- the third transition state in the aqueous cleavage of the Si-O bond of Si(OSiH3)2Cl-OSiH3 (a cluster model of SiO2) by HF, 3 further explicit waters, etchant at 1 mol/L, associative path; at this point: Si-O breaks: ωB97M-V/SMD//B3LYP-D4 Si-O Wiberg bond order (bond to the leaving group) 0.20, intrinsic atomic orbital charge on the central Si 1.81 e, intrinsic atomic orbital charge on the leaving O -0.87 e
- non-crystalline In-Zn oxide of metal composition In:Zn = 2:1, O atom (bonded to 2 In and 2 Zn; to 3 In and 2 Zn without the defect; 3.36 Å from the defect) at an O vacancy (charge +2; the missing O was bonded to 3 In; nearest metals In at 2.1 Å, In at 2.6 Å, In at 3.4 Å, In at 3.5 Å and In at 3.5 Å): r2SCAN (remark: such values missed their lab check; a learned potential made the glass) quadrupole coupling C_Q of ¹⁷O -2.54 MHz, field-gradient asymmetry η 0.32
- gaseous (tert-butyl)arsine (AsH2(tBu)), As atom (bonded to 2 H and C), isolated gas-phase molecule: RPBE ΔSCF on r²SCAN+rVV10 geometries (remark: its lab check passed, but lacked some of these elements; its calibration, in a metal, may not carry over) core-level As 3d5/2 binding energy (from the vacuum level, calibrated to one measured line) 47.90 eV
- gas-phase Cl-loss channel [WH2Cl2]⁺ → [WH2Cl]⁺ + Cl: ωB97M-V//ωB97X-D3(BJ) (remark: not checked against measurements) dissociation energy at 0 K 4.65 eV
- gaseous ZrF, name: zirconium monofluoride: CCSD(T)//ωB97X-D3(BJ) (remark: not checked against measurements) anion vertical detachment energy 0.88 eV
- bare β-Ga2O3(010), reaction Ga(acnac)2* + Hacnac(g) → Ga(acnac)3* + H* (on O) (acnac = 4-iminopent-2-en-2-olate) at a top Ga atom (originally bonded to 3 O), 1.37 nm² cell: r²SCAN+rVV10 (remark: not checked against measurements; a state may be metastable; crowded by its periodic images; the surface is metastable, as it has a lower form) reaction energy of the ligand's uptake -1.08 eV
- the gas-phase reaction Al(CH3CH(CH2)CH3)2Cl → Al(CH3CH(CH2)CH3)Cl + CH3CH(CH2)CH3: a collision-limit estimate on ωB97M-V//PBE0-D3(BJ) with Lindemann falloff (remark: not checked against measurements) log10 of an upper bound on the rate constant in s⁻¹ (300 °C, in 100 Pa of N2) -10.4
- a-Al2O3 with a surface OH coverage of 7.2 per nm², MoO2Cl2 adsorbed on a full inhibitor layer of 1,2-ethanedithiol (bound by ethanedithiol + OH* → C2H5S2* + H2O; 2.7 per nm²), less one molecule per cell,, surface cell area 1.11 nm², p = 10 Pa: transition-state theory on HSE06-D3(BJ)//r²SCAN+rVV10 (remark: not checked against measurements; one patch of a glass that a learned potential made; the slab has a lower form; with estimated vibrations) log10 of the equilibrium fractional coverage by the intact molecule, ignoring reactions (400 °C) -2.4
- CH2C(OH)CHCO adsorbed on Pt(111): rev-vdW-DF2 zero-point energy change on adsorption 0.04 eV, net Bader charge on the adsorbate 0.01 e, work function change on adsorption (one adsorbate per 1.29 nm²) -0.32 eV, highest harmonic wavenumber of the adsorbate 3576 cm-1
- C dangling bond (three Si back bonds) near the interface of SiO2 with the polar faces of 4H-SiC, 0.8 Å into the 4H-SiC from interface 2, the C face, (000-1), of 4H-SiC against SiO2, total charge 0, reaction: C-H + H2O → C-OH + H2: r²SCAN + transition-state theory with a kT/h prefactor (remark: one path at one site in one model; not checked against measurements) log10 of the zero-point-corrected reverse rate per second (at 125 °C) -34.9, log10 of the zero-point-corrected reverse rate per second (at 400 °C) -15.1
- amorphous 5:1:3 indium-gallium-zinc oxide, O atom (bonded to 2 In and 2 Zn; 3.21 Å from the defect) (the higher in shift of 2 such) at an O vacancy holding one H (charge +1; as H on metal; the missing O was bonded to 3 In and 1 Zn; nearest metals Zn at 1.8 Å, In at 2.2 Å, In at 2.3 Å, In at 2.5 Å and In at 3.6 Å): r2SCAN (remark: not checked against measurements; a learned potential made the glass; without the cell's charged background, about 0.2 eV higher per unit of positive charge; with the core hole its sign may differ) initial-state O 1s binding-energy shift (relative to its element's mean in the defect-free film) 0.23 eV, initial-state O 1s binding-energy shift (relative to the same atom without the defect) 0.04 eV
- amorphous 2:1:1 indium-gallium-zinc oxide, O atom (bonded to 2 In and 2 Ga at 1.86 to 2.27 Å), pristine, quenched model 1: HSE06 on r²SCAN geometries (remark: such values missed their lab check; a learned potential made the glass) quadrupole coupling C_Q of ¹⁷O 2.43 MHz
- non-crystalline Ga-Zn oxide of metal composition Ga:Zn = 1:2, Zn atom (bonded to 4 O; 3.27 Å from the defect) at an O vacancy holding two H (charge +2; as one H on metal and a hydroxyl; the missing O was bonded to 1 Ga and 3 Zn; nearest metals Ga at 1.9 Å, Zn at 1.9 Å, Zn at 2.1 Å, Zn at 2.8 Å and Zn at 3.3 Å): r2SCAN (remark: such values missed their lab check; a learned potential made the glass) quadrupole coupling C_Q of ⁶⁷Zn -24.0 MHz, field-gradient asymmetry η 0.61
- Ta2LaLi2O7 (space group I4/mmm, tetragonal), cell and coordinates from the r²SCAN meta-GGA: HSE06 + Boltzmann transport with a constant mean free path (remark: not checked against measurements) transverse orbital magnetoresistance Δρ/ρ (averaged over three axes, with field times mean free path at 100 T nm) 0.42 %, transverse orbital magnetoresistance Δρ/ρ (averaged over three axes, with field times mean free path at 1000 T nm) 26 %, longitudinal orbital magnetoresistance Δρ/ρ (averaged over three axes, with field times mean free path at 100 T nm) 0.084 %, longitudinal orbital magnetoresistance Δρ/ρ (averaged over three axes, with field times mean free path at 1000 T nm) 1.7 %
- gaseous TeEt2, name: diethyltellurium: ωB97M-V//ωB97X-D3(BJ) (remark: not checked against measurements; the ion is at best metastable) adiabatic electron affinity (the anion is in loosely held pieces) -0.28 eV, anion vertical detachment energy (the anion is in loosely held pieces) 1.80 eV
- SiH on Ru(0001) with 11.8 preadsorbed O atoms per nm², periodic surface cell of 1.02 square nanometres: rev-vdW-DF2 net Bader charge on the adsorbate 0.78 e, work function change on adsorption -0.53 eV, highest harmonic wavenumber of the adsorbate 2152 cm-1
- clean Mo(110), surface Mo atom (bonded to H and 10 Mo, and to 2 C of the adsorbate; 0.1 Å above the adsorbate-free surface's top heavy atom) beside reacted AlEt3 (split into C4H10Al (on Mo) and C2H5 (on Mo)), 0.89 nm⁻² coverage: PBEsol ΔSCF on r²SCAN+rVV10 geometries (remark: its lab check passed, but had no case like this; other products may be lower) core-level Mo 3d5/2 binding energy (from the Fermi level, calibrated to one measured line) 227.86 eV, core-level Mo 3d5/2 binding-energy shift (relative to the substrate's own line) -0.04 eV
- methylated amorphous SiO2 with 2.8 × 10¹⁴ Si-CH3/cm² and 1.4 × 10¹⁴ OH/cm² (SiOCH model), reaction O-H* + HfCpCl3 → O-HfCl3* + CpH (HfCpCl3 = trichloro(cyclopentadienyl)hafnium), 1.45 nm² periodic slab model: r²SCAN+rVV10 (remark: one patch of a glass that a learned potential made; the slab may have a lower form) Bader charge of the reacting O atom at the transition state -1.48 e, Bader charge of the reacting H atom at the transition state 0.44 e, Bader charge of the reacting Hf atom at the transition state 2.46 e
- dissociative ionization of gaseous CHClI into CHCl + I⁺ + 2 e⁻ by electron impact: r²SCAN-D4//ωB97X-D3(BJ) (remark: not checked against measurements; a ground state's spin is unsure) thermochemical threshold energy at 0 K 12.90 eV
- clean monoclinic HfO2(-111) slab, surface O atom (bonded to 2 Hf, and to Hf of the adsorbate; level with the adsorbate-free surface's top heavy atom) beside the adsorbed product of the step HfCp(NMe2)3 → Hf(C5H5)(NMe2)2* + NMe2*, 0.76 nm⁻² coverage: r²SCAN ΔSCF on r²SCAN+rVV10 geometries (remark: its lab check passed, but had no case like this; the product may have lower forms) core-level O 1s binding energy (from the vacuum level of the adsorbate-free surface, calibrated to one measured line) 535.20 eV, core-level O 1s binding-energy shift (relative to the substrate's own line) -0.28 eV, initial-state part of the O 1s shift (relative to the substrate's own line) -0.35 eV, final-state (screening) part of the O 1s shift (relative to the substrate's own line) 0.07 eV
- third transition state of the Ge-Si bond rupture mechanism in the wet etching of SiGe by aqueous HF2⁻ (cluster model Ge(OH)3-SiH3), 3 further explicit waters, etchant at 1 mol/L, associative path; at this point: 2 H transfers: ωB97M-V/SMD//B3LYP-D4 intrinsic atomic orbital charge on the central Ge 1.83 e, intrinsic atomic orbital charge on the leaving Si -0.01 e
- the Σ3 (111) twin boundary in B20 CoSi: r²SCAN + Landauer transport (remark: this method missed its lab check on pure metals' clean boundaries; sensitive to the cell, as the crystal has few channels; may not be converged) specific resistance of one spin channel alone (spin up) 91.0 fΩ m², specific resistance of one spin channel alone (spin down) 1250 fΩ m²
- adsorbed layer of N(CH3)2 on Si-terminated TaSi2(10-12), periodic surface cell of 1.53 square nanometres: optB88-vdW//rev-vdW-DF2 (remark: not checked against measurements; the surface itself rearranges; a forced packing, past saturation) mean formation energy per adsorbate (6.5 per nm², against CH4(g), NH3(g) and H2(g)) 1.76 eV
- Al(CH3)Cp adsorbed on Al-terminated Al3Ti(110): optB88-vdW//rev-vdW-DF2 (remark: the same calculation in rev-vdW-DF2 missed its lab check) formation energy (against Al(s), CH4(g) and H2(g)) 5.12 eV
- hydrogen-free a-SiOC containing 9 at.% carbon (Si42C10O64 cell), reaction Si-O + HCl → Si-Cl + H-O of one molecule with one Si-O bond, representative scissile bond of 1.66 Å, attacked Si center bearing 3 O and 1 C, departing O 2-fold coordinated by Si with a bond angle of 129°: r²SCAN on r²SCAN+rVV10 geometries (remark: the same calculation in r2SCAN+rVV10 missed its lab check on reaction energies; the glass is a bond-switching model) reaction energy (from the free gas and the empty glass, negative if favourable) 1.52 eV
- gaseous HfO2, name: hafnium dioxide: CCSD(T)//ωB97X-D3(BJ) adiabatic ionization energy 9.06 eV
- defect-free O site near the all-amorphous interface of HfO2 on InGaZnO4, 1.4 Å into the amorphous InGaZnO4 from interface 1, total charge +1, reaction: O-H → H on another O, sought towards the channel's middle: HISS + transition-state theory with a kT/h prefactor (remark: one path at one site in one model; not checked against measurements) log10 of the zero-point-corrected forward rate per second (at 125 °C) 7.7, log10 of the zero-point-corrected forward rate per second (at 400 °C) 10.1
- electron-impact dissociative attachment of CH2BrI gas forming CHBrI and H⁻: r²SCAN-D4//ωB97X-D3(BJ) (remark: not checked against measurements) thermochemical threshold energy at 0 K 3.19 eV
- the aqueous conversion of [VO(C6H5O2)(OH)(H2O)2]⁺ (distorted octahedral, singlet, ligand bound by 1 phenolic O and 1 phenolic OH, protonated at coordinated phenolic O) to [VO2(C6H6O2)(H2O)3]⁺ (octahedral, singlet, ligand bound by 1 phenolic OH, protonated at coordinated phenolic O and phenolic O), balanced by liquid water; ligand, in any protonation state: catecholate: PBE0-D3(BJ)/SMD//B3LYP-D4 with no outer waters (remark: not checked against measurements) standard Gibbs energy change at 25 °C 42.6 kJ/mol
- gaseous Se(NH2), name: amidoselenium: binary-encounter-Bethe (BEB) theory on Hartree-Fock orbitals with an ωB97M-V threshold (remark: not checked against measurements; its ionization threshold is unsure) total electron-impact ionization cross section at 10 eV 0.286 Å², total electron-impact ionization cross section at 12 eV 0.960 Å², total electron-impact ionization cross section at 15 eV 1.95 Å², total electron-impact ionization cross section at 20 eV 3.46 Å², total electron-impact ionization cross section at 30 eV 5.38 Å², total electron-impact ionization cross section at 50 eV 6.74 Å²
- reactant complex of the gas-phase reaction Ru(chd)(CO)2 + Si(OH)3(Si(OH)3) → Ru(Si(OH)3)2(chd)(CO)2, singlet; second reactant: a molecular model of an oxygen vacancy, which is an Si-Si bond; surface modeled: silica; chd: 1,3-cyclohexadiene: r²SCAN-D4//ωB97X-D3(BJ) (remark: not checked against measurements) enthalpy at 298 K relative to the separated reactants -76.9 kJ/mol
- (001)-oriented polar orthorhombic ZrO2 (space group Pca2_1) between short-circuited (110)-oriented molybdenum electrodes, single-domain ferroelectric 8 cation planes thick, misfit taken up by straining bcc Mo, abrupt interfaces, taking P = 0 for cubic fluorite: PBEsol on r²SCAN+rVV10 geometries (remark: the same calculation in r2SCAN+rVV10 missed its lab check; includes any change in the interface's bonding) change in the electron barrier on polarization switching (pointing away from the electrode minus toward it) 0.19 eV